{"compound": "reaction [VO2(H2O)4]⁺ + C6H6O2 ⇌ [VO(C6H5O2)(OH)(H2O)2]⁺ + 2 H2O in water", "system": "ligand, in any protonation state: catecholate", "method": "DLPNO-CCSD(T)/CBS//B3LYP-D4 plus ωB97M-V/SMD solvation with no outer waters", "remark": "not checked against measurements, and ωB97M-V/SMD's mean absolute error on binding constants is 8.1 log units", "logarithmic equilibrium constant log K at 25 °C": -4.5}
{"compound": "aqueous equilibrium [Ge(OH)5]⁻ + H3PO4 ⇌ [Ge(HPO4)(OH)3]⁻ + 2 H2O", "system": "ligand, in any protonation state: phosphate", "method": "r²SCAN-D4/SMD//B3LYP-D4 with no outer waters", "remark": "not checked against measurements, and ωB97M-V/SMD's mean absolute error on binding constants is 8.1 log units", "logarithmic equilibrium constant log K at 25 °C": 9.9}
{"compound": "aqueous 1:1 reaction between [WO(O2)2(OH)2]²⁻ and neutral H2O2 yielding [WO(O2)3]²⁻ with loss of 2 H2O", "system": "ligand, in any protonation state: peroxide", "method": "PBE0-D3(BJ)/SMD//B3LYP-D4 with no outer waters", "remark": "not checked against measurements, and ωB97M-V/SMD's mean absolute error on binding constants is 8.1 log units", "logarithmic equilibrium constant log K at 25 °C": 5.9}
{"compound": "aqueous speciation reaction [Ta(O2)(OH)3(H2O)2] + H2O2 = [Ta(O2)2(OH)(H2O)3] + H2O", "system": "ligand, in any protonation state: peroxide", "method": "ωB97M-V/SMD//B3LYP-D4 with 12 explicit outer waters", "remark": "not checked against measurements, and ωB97M-V/SMD's mean absolute error on binding constants is 1.8 log units", "logarithmic equilibrium constant log K at 25 °C": 5.8, "ΔG°_rxn(25 °C) [kJ/mol]": -33.1}
{"compound": "ligand-exchange equilibrium [TaO(OH)4(H2O)]⁻ + H4SiO4 ⇌ [TaO(H3SiO4)(OH)3(H2O)]⁻ + H2O in water", "system": "ligand, in any protonation state: silicate", "method": "LC-ωPBE-D3(BJ)/SMD//B3LYP-D4 with no outer waters", "remark": "not checked against measurements, and ωB97M-V/SMD's mean absolute error on binding constants is 8.1 log units", "logarithmic equilibrium constant log K at 25 °C": 4.9}
{"compound": "aqueous speciation reaction [Ti(H3SiO4)(OH)3(H2O)2] + H4SiO4 = [TiO(H3SiO4)2(H2O)3] + H2O", "system": "ligand, in any protonation state: silicate", "method": "PBE0-D3(BJ)/SMD//B3LYP-D4 with no outer waters", "remark": "not checked against measurements, and ωB97M-V/SMD's mean absolute error on binding constants is 8.1 log units", "logarithmic equilibrium constant log K at 25 °C": 0.4}
{"compound": "[Ge(OH)6]2- + H2O2 = [Ge(HO2)(OH)5]2- + H2O (aqueous)", "system": "ligand, in any protonation state: peroxide", "method": "PBE0-D3(BJ)/SMD//B3LYP-D4 with no outer waters", "remark": "not checked against measurements, and ωB97M-V/SMD's mean absolute error on binding constants is 8.1 log units", "logarithmic equilibrium constant log K at 25 °C": 4.1}
{"compound": "reaction of [TaO(OH)3(H2O)2] with CH3O3S⁻ and H⁺ in water to give [Ta(CH3O3S)(OH)4(H2O)] and H2O", "system": "ligand, in any protonation state: methanesulfonate", "method": "ωB97M-V/SMD//B3LYP-D4 with 12 explicit outer waters", "remark": "not checked against measurements, and ωB97M-V/SMD's mean absolute error on binding constants is 1.8 log units", "logarithmic equilibrium constant log K at 25 °C": 3.9, "ΔG°_rxn(25 °C) [kJ/mol]": -22.3}
{"compound": "uptake of one C6H6O2 molecule by [Ti(OH)4(H2O)2](aq) to produce [Ti(C6H4O2)(OH)2(H2O)2](aq) with loss of 2 H2O", "system": "ligand, in any protonation state: catecholate", "method": "DLPNO-CCSD(T)/CBS//B3LYP-D4 plus ωB97M-V/SMD solvation with no outer waters", "remark": "not checked against measurements, and ωB97M-V/SMD's mean absolute error on binding constants is 8.1 log units", "logarithmic equilibrium constant log K at 25 °C": 9.0}
{"compound": "[MoO4]2- + H4SiO4 = [MoO3(H2SiO4)]2- + H2O (aqueous)", "system": "ligand, in any protonation state: silicate", "method": "DLPNO-CCSD(T)/CBS//B3LYP-D4 plus ωB97M-V/SMD solvation with no outer waters", "remark": "not checked against measurements, and ωB97M-V/SMD's mean absolute error on binding constants is 8.1 log units", "logarithmic equilibrium constant log K at 25 °C": -2.6}
{"compound": "the aqueous equilibrium [TiO(OH)4]²⁻ + HF ⇌ [TiOF(OH)3]²⁻ + H2O", "method": "DLPNO-CCSD(T)/CBS//B3LYP-D4 plus ωB97M-V/SMD solvation with no outer waters", "remark": "not checked against measurements, and ωB97M-V/SMD's mean absolute error on binding constants is 8.1 log units", "logarithmic equilibrium constant log K at 25 °C": 12.7}
{"compound": "aqueous 1:1 reaction between [MoO3(C2O4)(H2O)]²⁻ and neutral C2H2O4 yielding [MoO2(C2O4)2]²⁻ with loss of 2 H2O", "system": "ligand, in any protonation state: oxalate", "method": "PBE0-D3(BJ)/SMD//B3LYP-D4 with 12 explicit outer waters", "remark": "not checked against measurements, and ωB97M-V/SMD's mean absolute error on binding constants is 1.8 log units", "logarithmic equilibrium constant log K at 25 °C": 2.7}
{"compound": "the aqueous equilibrium [CrO3F]⁻ + HF ⇌ [CrO2F2(OH)]⁻", "method": "ωB97M-V/SMD//B3LYP-D4 with no outer waters", "remark": "not checked against measurements, and ωB97M-V/SMD's mean absolute error on binding constants is 8.1 log units", "logarithmic equilibrium constant log K at 25 °C": -11.5, "ΔG°_rxn(25 °C) [kJ/mol]": 65.7}
{"compound": "the aqueous equilibrium [TiO(OH)4]²⁻ + C2H4O3 ⇌ [TiO(C2H2O3)(OH)2]²⁻ + 2 H2O", "system": "ligand, in any protonation state: glycolate", "method": "r²SCAN-D4/SMD//B3LYP-D4 with 12 explicit outer waters", "remark": "not checked against measurements, and ωB97M-V/SMD's mean absolute error on binding constants is 1.8 log units", "logarithmic equilibrium constant log K at 25 °C": 11.1}
{"compound": "the aqueous equilibrium [WO4]²⁻ + C2H5NO2 ⇌ [WO3(C2H4NO2)(OH)]²⁻", "system": "ligand, in any protonation state: glycinate", "method": "LC-ωPBE-D3(BJ)/SMD//B3LYP-D4 with no outer waters", "remark": "not checked against measurements, and ωB97M-V/SMD's mean absolute error on binding constants is 8.1 log units", "logarithmic equilibrium constant log K at 25 °C": -0.8}
{"compound": "the aqueous equilibrium [CrO2F2(OH)]⁻ + HF ⇌ [CrO2F3]⁻ + H2O", "method": "PBE0-D3(BJ)/SMD//B3LYP-D4 with no outer waters", "remark": "not checked against measurements, and ωB97M-V/SMD's mean absolute error on binding constants is 8.1 log units", "logarithmic equilibrium constant log K at 25 °C": 5.0}